Computed values

## CH2CC* ⟶ CHCC* + H* at the Si-terminated (011) facet of PtSi (lattice constants b < a < c)
rev-vdW-DF2 results
remark: not checked against measurements
ΔE_rxn (species adsorbed separately): 0.77 eV

## dissociation of adsorbed SiH3SiH2 into adsorbed SiH3 and SiH2 on the Si-terminated (112) surface of tetragonal MoSi2
RPBE//rev-vdW-DF2 results
remark: not checked against measurements
ΔE_rxn (species adsorbed separately): -0.38 eV

## reaction Ru(dmbd)(CO)3* + O* → Ru(CH3C(CH)C(CH2)CH3)(CO)3* + OH* on Ru(0001), dmbd: 2,3-dimethylbutadiene
RPBE//rev-vdW-DF2 results
remark: this method puts whole depositions too far uphill; a ligand is bound by another atom than usual
ΔE_rxn (species adsorbed separately): 0.31 eV

## Si(111) with one F bonded to every outermost Si atom, etch step (*Si)3SiF + CF3(g) → (*Si)2SiF(CF3) + *Si• (CF3• breaking the Si-Si back bond), surface unit cell of 1.15 nm²
HSE06-D3(BJ)//r2SCAN+rVV10 results
remark: not checked against measurements; its electronic state is in doubt
reaction energy from the separated reactants to the product: 0.11 eV

## Al(CH3CH(CH2)CH3)2I* → Al(CH3CH(CH2)CH3)2* + I* on the Al-terminated Al3Ti(110) surface
RPBE//rev-vdW-DF2 results
remark: this method puts whole depositions too far uphill
ΔE_rxn (species adsorbed separately): -0.36 eV

## amorphous Si3N4 surface with 4.3 NH2 nm⁻² and 4.3 NH nm⁻², reaction N-H* + Ru(tmm)(CO)3 → N-Ru(CO)3(tmm·H)* (Ru(tmm)(CO)3 = tricarbonyl(trimethylenemethane)ruthenium) at a full inhibitor layer of trichloro(propyl)silane (bound by Si(nPr)Cl3 + H* → SiC3H7Cl2* + HCl; 2.6 per nm²), 1.16 nm² surface unit cell
ωB97M-V//r2SCAN+rVV10 results
remark: not checked against measurements; its edge-sharing tetrahedra may be unusually reactive; one patch of a glass that a learned potential made; the slab has a lower form
final-state energy with products adsorbed, relative to reactants at infinite separation: 2.06 eV

## a-Al2O3 with an OH site density of 7.2 sites/nm², reaction [C6H5S]* + MoCl5 → Cl* + [C6H5S]MoCl4 at a full inhibitor layer of benzenethiol (bound by PhSH + OH* → C6H5S* + H2O; 2.7 per nm²), 1.11 nm² surface unit cell
r2SCAN+rVV10 results
remark: not checked against measurements; in the adsorbed product the ligand only bridges to the surface; one patch of a glass that a learned potential made; the slab has a lower form
final-state energy with products adsorbed, relative to reactants at infinite separation: -1.68 eV

## *SiH → *H + *Si on Rh(211), Si precoverage 20.6 atoms/nm², 1.07 nm² surface supercell
r2SCAN+rVV10//rev-vdW-DF2 results
remark: not checked against measurements; the surface itself rearranges; the layer rearranges into a lower form than its reference; an adsorbed state may be short-lived; the layer has a lower arrangement that the search missed; the slab's lower magnetic state isn't used
ΔE_rxn (species adsorbed separately): 0.16 eV

## reaction Hf(N(CH3)2)2N* + H* → Hf(N(CH3)2)N* + HN(CH3)2* on Hf/N-terminated HfN(100)
optB88-vdW//rev-vdW-DF2 results
remark: this method puts whole depositions too far uphill; the program warned about an electronic state
ΔE_rxn (species adsorbed separately): 1.64 eV

## surface dissociation of adsorbed B2 to 2 adsorbed B atoms on the silicon-terminated (10-12) facet of TaSi2
optB88-vdW//rev-vdW-DF2 results
remark: not checked against measurements
ΔE_rxn (species adsorbed separately): -0.34 eV

## H transfer from H2O* to Me-amd* to form HMe-amd* and OH* on Ir(111), HMe-amd: N,N'-dimethylacetamidine, Me-amd: N,N'-dimethylacetamidinate
r2SCAN+rVV10//rev-vdW-DF2 results
remark: not checked against measurements
ΔE_rxn (species adsorbed separately): 0.34 eV

## clean (111) facet of Cu, reaction Hacac → C5H7O2* + H* (by C-H scission; Hacac = acetylacetone (enol)), 0.88 nm² surface unit cell
RPBE//r2SCAN+rVV10 results
remark: not checked against measurements
final-state energy with products adsorbed, relative to reactants at infinite separation: 1.45 eV

## reaction Ru(CH3C(O)CC(CH3)O)(acac)* → Ru(acac)* + CH3C(O)CC(CH3)O* on Al-terminated RuAl(100), acac: acetylacetonate
rev-vdW-DF2 results
remark: this method puts whole depositions too far uphill
ΔE_rxn (species adsorbed separately): 0.51 eV

## the reaction H2* + Cl* → HCl* + H* on Mo(110) precovered with 8.9 Cl per nm², 1.12 nm² cell
rev-vdW-DF2 results
remark: not checked against measurements; the layer rearranges into a higher form than its reference, and a lower one may exist
ΔE_rxn (species adsorbed separately): 0.29 eV

## TiN (100), bare, reaction Ru(EtCp)(dmpd) → C14H19Ru* + H* (by C-H scission, on the surface's metal atoms; Ru(EtCp)(dmpd) = (2,4-dimethylpentadienyl)(ethylcyclopentadienyl)ruthenium), 1.16 nm² surface unit cell
RPBE//r2SCAN+rVV10 results
remark: not checked against measurements
final-state energy with products adsorbed, relative to reactants at infinite separation: 1.63 eV

## clean (111) facet of Pt, reaction MoCl5 → MoCl4* + Cl* at a full inhibitor layer of 3-hexyne (bound by hexyne → C6H9* + ½ H2; 3.0 per nm²), less one molecule per cell,, 1.67 nm² surface unit cell
rev-vdW-DF2//r2SCAN+rVV10 results
remark: not checked against measurements
final-state energy with products adsorbed, relative to reactants at infinite separation: -1.18 eV

## Sc(CH3)Cl2* + H* → ScCl2* + CH4* on Al3Sc(111) (Al/Sc termination)
r2SCAN+rVV10//rev-vdW-DF2 results
remark: this method puts whole depositions too far uphill
ΔE_rxn (species adsorbed separately): 0.07 eV

## conversion of adsorbed W(CO)6 and adsorbed oxygen into adsorbed W(CO)5 and adsorbed CO2 on W(110)
optB88-vdW//rev-vdW-DF2 results
remark: this method puts whole depositions too far uphill
ΔE_rxn (species adsorbed separately): -3.72 eV

## hydroxylated monoclinic ZrO2(-111), with 4.5 bridging OH per nm², carrying the product of O-H* + RuCp2 → O-Ru(C5H5)* + CpH, reaction Ru(C5H5)* + H2 → RuH* + CpH, 1.33 nm² surface unit cell
optB88-vdW//r2SCAN+rVV10 results
remark: not checked against measurements; the precursor's own reaction is doubtful
final-state energy with products adsorbed, relative to reactants at infinite separation: 0.29 eV
overall energy change of reaction from isolated reactants to isolated products: 3.20 eV
byproduct desorption energy, E_des: 2.91 eV

## silicon-rich hydrogenated amorphous silicon nitride (SiN:H) with 13% H (modelled as Si52N56H16), reaction Si-N + H2 → Si-H + H-N of one molecule with one Si-N bond, at one 1.79 Å bond picked for a low product, with the attacked Si bonded to 3 N and 1 Si, and the leaving N to 3 Si at angles of 111° and 128° to the bond
r2SCAN on r2SCAN+rVV10 geometries results
remark: the same calculation in r2SCAN+rVV10 missed its lab check on reaction energies; the glass is a bond-switching model
reaction energy relative to the gas-phase molecule and the pristine glass (negative = exothermic): -0.64 eV

## a-SiO2 with an OH site density of 4.1 sites/nm², reaction O-H* + WF6 → O-WF5* + HF, 1.45 nm² surface unit cell
ωB97M-V//r2SCAN+rVV10 results
remark: not checked against measurements; one patch of a glass that a learned potential made; the slab has a lower form
final-state energy with products adsorbed, relative to reactants at infinite separation: 0.01 eV
overall energy change of reaction from isolated reactants to isolated products: 0.08 eV
byproduct desorption energy, E_des: 0.07 eV

## the reaction Al(CH3)3F* → Al(CH3)3* + F* on Al-terminated Al3Ta(110)
rev-vdW-DF2 results
remark: this method puts whole depositions too far uphill
ΔE_rxn (species adsorbed separately): -0.04 eV

## decomposition of adsorbed Al(CH3)2F to adsorbed Al(CH3)F and adsorbed CH3 on Al/Ni-terminated NiAl(110)
rev-vdW-DF2 results
remark: this method puts whole depositions too far uphill
ΔE_rxn (species adsorbed separately): 0.06 eV

## elementary step AlCl3I* + * → AlCl3* + I* on θ-CuAl2(001) with Al termination
rev-vdW-DF2 results
remark: this method puts whole depositions too far uphill
ΔE_rxn (species adsorbed separately): -0.17 eV